Computed values

## hexagonal BaHTeI (space group P6_3mc, hexagonal)
LAK results
hole mass (harmonic mean over directions): 1.247 m_e

## triclinic C18H16N2O4 (space group P-1, triclinic), external pressure of 1.5 GPa
rVV10 results
calculated smallest direct gap: 2.472 eV

## tetragonal AlCo2V (space group P4/mmm, tetragonal)
MACE-MPA-0 (machine-learned potential) results
remark: without LO-TO splitting
top optical phonon: 365 cm-1

## hexagonal Pb3BaO4 (space group P-62c, hexagonal)
TASK results
mean electron mass: 0.38 m_e

## orthorhombic NiRu2 (space group Cmcm, orthorhombic)
HSE06 results
bulk modulus: 305 GPa

## tetragonal In2AgLiSe4 (space group I-4, tetragonal), biaxial ε∥ = -1%, (100) plane
HSE06 results
mean electron mass: 0.17 m_e

## rhombohedral KF2H (space group R-3m, rhombohedral)
PBEsol results
remark: doubtful
hole mass (harmonic mean over directions): 4.942 m_e

## tetragonal Co6VGe (space group P4/mmm, tetragonal), biaxial ε∥ = -0.5%, (001) plane
TASK results
remark: doubtful
density of states within about 0.2 eV of the Fermi level: 1.076 states/eV per atom
spin polarisation near the Fermi level: -65.61 %
largest spin moment on one atom: 1.756 μB